Formula	Symmetry	Case	Functional	Remark	Result
Mg$_{2}$Ru$_{2}$Sn	P4/mbm	(100) surface, 13.2 Å film	r²SCAN+SOC	doubtful: it includes the strain energy of another functional's geometry	γ$_{surf}$ 1.56 J m⁻²
Pt3Se4Te2	-	Bi substituting for Pt (next to 3 Se and 3 Te) in a sheet, 1 in 9	MS2	doubtful	conduction band minimum below the vacuum level 4.75 eV
InGa$_{4}$AsSb$_{4}$	Imm2	(100) surface, 6.5 Å film	DFT-PBEsol	doubtful: the gap is so narrow that the bands may be crossed or inverted	theoretical direct band gap 0.228 eV
RbNa$_{2}$SbO$_{4}$	I$\bar{4}$2m	(100) surface, 5.9 Å film	DFT-r2SCAN	-	conduction band minimum below the vacuum level 2.88 eV
PtNi2CuAl4	P4mm	-	MACE-MPA-0 (machine-learned potential)	-	mean atomic volume 12.9 A^3/atom
BaAlSnH	-	(11-20) film, about 11 Å thick (on the ordered crystal's own axes)	WC	-	E$_{vac}$ − E$_{VBM}$ 3.63 eV
Mg$_{3}$Sc$_{4}$Ru	P4/mmm	(110) surface, 11.4 Å film	DFT-PBEsol	-	γ$_{surf}$ 1.32 J m⁻²
Sc$_{3}$GaAlN$_{5}$	Imm2	(010) surface, 8.8 Å film	r²SCAN+D3(BJ)-ATM	-	γ$_{surf}$ 1.34 J m⁻²
Nb$_{3}$W	R$\bar{3}$m	-	DFT-r2SCAN	-	density of states N(E) averaged over approximately E$_{F}$ ± 0.2 eV 1.108 states/eV per atom; Fermi velocity averaged over the Fermi surface 5.711 10⁵ m/s
Al$_{3}$AsSb$_{2}$	P6$_{3}$mc	-	HSEsol	-	theoretical E$_{g}$ 0.94 eV
Nb5Cu	P2/m	-	DFT-r2SCAN	-	mean atomic volume 17.0 A^3/atom
BaSrSbCl	R3m	-	HISS	-	Debye temperature derived from elastic moduli 123.4 K
RuTlTeO$_{6}$	P312	Cu$_{i}^{×}$ center, 27-atom cell, from the pure elements	DFT-r2SCAN	doubtful: it includes the strain energy of another functional's geometry	formation enthalpy 0.77 eV
Ni2Ge	P63/mmc	Al substituting for Ni (14-fold site), 8.33% Al	DFT-PBEsol	-	density of states N(E) averaged over approximately E$_{F}$ ± 0.4 eV 0.475 states/eV per atom
Mg$_{3}$PtPd	Cmcm	(010) surface, 15.9 Å film	optPBE-vdW	-	work function 3.00 eV
ScAgSe2	P212121	(100) surface, 4.0 Å film	DFT-HSE06	-	conduction band minimum below the vacuum level 3.61 eV